First-principles data

CdInPSe, (11$\bar{2}$0) surface slab, about 8 Å thick (on the ordered crystal's own axes), with Sb for the outermost P by WC -> computed E$_{gap}$ 1.28 eV